Crystal & Symmetry & System & experimental value & Method & Conduction band minimum below the vacuum level [eV] \\
\hline
Si$_2$Ge$_2$H & - & ultrathin sheet & - & LDA & 3.27 \\
monoclinic ZrO2 & P21/c & (010) surface, 10.5 Å film & ZrO2 (phase not stated): electron affinity 2.4 eV & PBE & 1.68 \\
ordered Hf$_{0.25}$Zr$_{0.75}$O$_2$ & Immm, orthorhombic & (001) face, 10.4 Å film & - & PBE & 4.21 \\
ordered CdSe$_{0.2}$Te$_{0.8}$ & R3m, rhombohedral & (010) face, 9.1 Å film & - & LDA & 4.23 \\